When YbRuIrGe2 (space group I-4m2) is calculated with r²SCAN, the real part ε1 of the complex permittivity for 633 nm light is 3.4 and the imaginary part of the dielectric constant at a wavelength of 633 nm is 16.

We ran r²SCAN on KCrTeO6 (space group P312) and found that its modulus of the Cr atomic spin moment with SO coupling is 0.94 μ_B.

We ran r2SCAN+rVV10 on C9H8MgN2O6 (space group Cc) and found that its average Bader charge of N is -1.35 e, its average Bader charge of H is 0.43 e, its average Bader charge of Mg is 1.78 e, its average Bader charge of C is 0.60 e and its average Bader charge of O is -1.31 e.

We ran r²SCAN on Ra3In2O5Cl2 (space group I4/mmm) and found that its ΔE_hull is 0.0 meV/atom, its atomisation energy per atom is 4.60 eV atom⁻¹, its ρ_calc is 7.35 g/cm3 and its SOC-corrected formation energy is -2.434 eV atom⁻¹.

When Fe2Am2O3Se2 (space group I4/mmm) is calculated with r²SCAN, the magnetization is 0.31 T and the electron spin polarisation at εF is 100 %.

When chromium(III) carbodiimide (Cr2(CN2)3) (space group R-3c) is calculated with r²SCAN, the effective mass of conduction electrons within the a–b plane is 8.1 m₀ and the electron m* (∥ c) is 1.1 m₀.

When Sc4RhAu2Zn (space group R-3m) is calculated with r²SCAN, the average Bader volume per Sc atom is 11.1 Å3, the average Bader volume per Rh atom is 26.1 Å3, the average Bader volume per Au atom is 28.4 Å3 and the average Bader volume per Zn atom is 20.8 Å3.

When beta-osmium tetraphosphide is calculated with HSE06, the calculated energy band gap is 2.0 eV. In experiments on it, the band gap is 0.6 eV (h, triclinic, powder, 450 to 500 K, thermal gap, twice the resistivity activation energy, resistivity vs temperature).

We ran r2SCAN+rVV10 on K2NdSmS4 (space group P2/m) (remark: 4f levels left out) and found that its ΔE_hull is 1 meV/atom and its ρ_calc is 3.85 g/cm3.

We ran HSE06 on BaCuScTe3 (space group Cmcm) and found that its calculated direct gap Eg^dir is 1.26 eV, its calculated band gap in the presence of spin-orbit coupling is 0.60 eV and its calculated SOC-corrected minimum direct gap is 1.01 eV.

We ran HSE06 on Rb3AcNp2S6 (space group C2/m) and found that its calculated direct gap Eg^dir is 1.96 eV.

We ran r²SCAN on Ga2Sn3 (space group R-3c) and found that its ε2^inter(0.5 eV) is 201, its ε2^inter(0.75 eV) is 139, its ε2^inter(1 eV) is 84, its ε2^inter(1.25 eV) is 56, its ε2^inter(1.5 eV) is 44 and its ε2^inter(2 eV) is 27.

We ran r²SCAN on Ti2Fe2Co2InGa (space group P-4m2) and found that its main component Vzz of the EFG tensor at In is 1.39 ×10²¹ V/m², its η of the EFG at In is 0.00, its size of the In NMR quadrupolar coupling CQ is 25.9 MHz, its highest-frequency In NQR line is 4.31 MHz, its main component Vzz of the EFG tensor at Ga is 0.66 ×10²¹ V/m² and its η of the EFG at Ga is 0.00.

When Y3Cu2Ag (space group P4/mmm) is calculated with r²SCAN, the abs. cross section per particle volume (small sphere in water, 400–700 nm) is 32 μm²/μm³ and the abs. cross section per particle volume (small sphere in water, 700–1350 nm) is 6.6 μm²/μm³.

When LaCuSiN (space group P4/nmm) is calculated with r²SCAN, the size of the Cu NMR quadrupolar coupling CQ is 13.3 MHz, the highest-frequency Cu NQR line is 6.66 MHz, the main component Vzz of the EFG tensor at Si is -1.30 ×10²¹ V/m², the η of the EFG at Si is 0.00, the main component Vzz of the EFG tensor at N is 0.08 ×10²¹ V/m² and the η of the EFG at N is 0.00.

When barium platinate (BaPtO3) (space group C2/m) is calculated with r2SCAN with spin–orbit coupling, the bandgap (r2SCAN, SOC included) is 2.08 eV.